* K2CaP2O6 [C2/m]: r2SCAN hole effective mass at 11 degrees from the crystallographic c direction 0.77 m0, hole eff. mass (b direction) 2.4 m0, mh* (11° from a*) 3.4 m0
* CaAgTeBr [R-3m]: r2SCAN+rVV10 hole effective mass in the ab plane 0.85 m0
* Cu3Ta7O19 [P6_3/m]: r2SCAN hole effective mass in the ab plane 3.1 m0, c-axis hole mass mh,c 8.1 m0
* RaLaMgRuO6 [I-4]: r2SCAN hole effective mass in the ab plane 5.0 m0, c-axis hole mass mh,c 3.7 m0
* GdCl3 [P63/m]: r2SCAN hole effective mass in the ab plane 3.5 m0, c-axis hole mass mh,c 1.9 m0
* SrAs [P-6m2]: r2SCAN+rVV10 hole effective mass in the ab plane 0.84 m0, c-axis hole mass mh,c 0.48 m0
* Ag3Br2Cl [P3m1]: r2SCAN+rVV10 hole effective mass in the ab plane 1.1 m0, c-axis hole mass mh,c 3.3 m0
* Bi4V2O11 [C2]: r2SCAN hole mass 2° off the a-axis 3.5 m0, mh* (2° from c*) 4.7 m0, hole eff. mass (b direction) 8.1 m0